Calculated properties

Crystal	Space group	Method	Result
Sr(OH)Cl	P63mc	r²SCAN	mean Bader basin volume (Sr) 18.2 Å³; mean Bader basin volume (O) 19.1 Å³; mean Bader basin volume (H) 2.9 Å³; mean Bader basin volume (Cl) 33.8 Å³
NiIr2Pt	P4mm	r²SCAN	mean Bader basin volume (Ni) 9.8 Å³; mean Bader basin volume (Ir) 14.5 Å³; mean Bader basin volume (Pt) 15.7 Å³
Ga2AmCl8	P2/c	r²SCAN+rVV10	mean Bader basin volume (Ga) 10.7 Å³; mean Bader basin volume (Am) 22.6 Å³; mean Bader basin volume (Cl) 31.0 Å³
ZnGe2Br6	C2/c	r²SCAN+rVV10	mean Bader basin volume (Zn) 14.0 Å³; mean Bader basin volume (Ge) 19.3 Å³; mean Bader basin volume (Br) 36.1 Å³